{"formula": "(2×1)-reconstructed Si0.5Ge0.5(100) surface with each dimer atom terminated by one hydrogen atom", "case": "etch step (*Ge)(*Si)(*SiH)Ge(OH) + H2O(g) → (*Ge)(*Si)Ge(OH)2 + *SiH2 (H2O breaking the Ge-Si dimer bond), at the reacting Ge, whose initial neighbours O, Si, Si and Ge sit at 1.81, 2.40, 2.48 and 2.45 Å, with cleavage of the 2.48 Å bond, lateral cell area 1.22 nm²", "xc": "RPBE//r2SCAN+rVV10", "remark": "r2SCAN+rVV10 missed its lab check on barriers; one random arrangement of the alloy", "activation barrier (from the adsorbed state) [eV]": 1.39, "transition-state energy (relative to the separated reactants) [eV]": 1.36, "reverse barrier [eV]": 1.13}
{"formula": "2×1-reconstructed Ge(001), otherwise Cl-terminated", "case": "reaction SiH3Cl(g) → SiH2Cl* + H* (dissociative adsorption) at the two atoms of one dimer (bare Ge and bare Ge), lateral cell area of 2.56 nm²", "xc": "HSE06-D3(BJ)//r2SCAN+rVV10", "remark": "r2SCAN+rVV10 missed its lab check on barriers", "activation barrier (from the adsorbed state) [eV]": 0.60, "transition-state energy (relative to the separated reactants) [eV]": -0.10, "reverse barrier [eV]": 1.78}
{"formula": "glassy HfOF2", "case": "ligand transfer F* + SiHCl(CH3)2 → Cl* + SiHF(CH3)2, which hands Cl to a top Hf atom (originally bonded to 6 F), A = 1.39 nm² per surface cell", "xc": "rev-vdW-DF2//r2SCAN+rVV10", "remark": "r2SCAN+rVV10 missed its lab check on barriers; a higher saddle may lie on the way; one site of one small amorphous model; the barrier may be largely the molecule's release from another site", "activation barrier (from the adsorbed state) [eV]": 0.90, "transition-state energy (relative to the separated reactants) [eV]": 0.16, "reverse barrier (from the adsorbed products) [eV]": 0.78}
{"formula": "α-quartz SiO2(0001) with 9.7 × 10¹⁴ F atoms/cm²", "case": "etch step (*O)SiF3 + ClF3(g) → *OClF2 + SiF4(g) (ClF3 breaking the last Si-O back bond; once the site has reacted with 1 HF), 1.44 nm² slab model", "xc": "HSE06-D3(BJ)//r2SCAN+rVV10 with a ωB97M-V cluster correction", "remark": "r2SCAN+rVV10 missed its lab check on barriers; a higher saddle may lie on the way; a lower path may exist; the saddle covers only a later part of the step", "activation barrier (from the adsorbed state) [eV]": 1.85, "transition-state energy (relative to the separated reactants) [eV]": 1.67, "overall barrier (largest rise from any state to a later one, desorption included) [eV]": 1.85}